Simulation summary

1. Ta2ScRb3O8 (P-3m1): r²SCAN magnitude of CQ(Ta) 520 MHz, highest nuclear quadrupole resonance frequency of tantalum 111 MHz
2. CaGe3Cl8 (Cm): r²SCAN+rVV10 ⟨q_Bader⟩(Ca) 1.60 e, ⟨q_Bader⟩(Ge) 1.19 e, ⟨q_Bader⟩(Cl) -0.65 e